{"formula": "amorphous Ga-Zn-O with Ga:Zn = 1:2", "case": "Zn atom (bonded to 4 O; 3.37 Å from the defect) at an O vacancy (charge 0; the missing O was bonded to 1 Ga and 3 Zn; nearest metals Zn at 1.4 Å, Ga at 1.7 Å, Zn at 1.9 Å, Zn at 2.4 Å and Zn at 3.4 Å)", "xc": "HSE06 on r2SCAN geometries", "remark": "such values missed their lab check; a learned potential made the glass", "zinc-67 quadrupolar coupling C_Q [MHz]": -13.8}
{"formula": "SiHCl2 adsorbed on Si-terminated tetragonal WSi2(112) precovered with 4.0 N(CH3)2 per nm²", "case": "1.24 nm² cell", "xc": "rev-vdW-DF2", "total net Bader charge summed over the adsorbate atoms [e]": -0.29, "change in surface work function after adsorption [eV]": 0.45, "highest-frequency harmonic mode of the adsorbate [cm-1]": 2172}
{"formula": "(110) surface of ZnF2 with one extra ZnF2 unit", "case": "reaction Zn(HCOO)* + F* + HCOOH(g) → Zn(HCOO)2* + HF(g) at the added Zn atom (originally bonded to 5 F), 1.65 nm² surface cell", "xc": "rev-vdW-DF2//r2SCAN+rVV10", "remark": "not checked against measurements", "reaction energy of the ligand's uptake [eV]": -0.42}
{"formula": "polar orthorhombic HfO2 (space group 29) with cation-site Gd at 6.25% and compensating O vacancies on 1.56% of the O sublattice", "case": "(001)-oriented film at -3% epitaxial strain, biaxial, one Hf30Gd2O63 special quasirandom structure, uniform switching through the t-phase", "xc": "HSE06 on r2SCAN+rVV10 geometries", "remark": "not checked against measurements", "polarization switching barrier [meV per formula unit]": 65.5}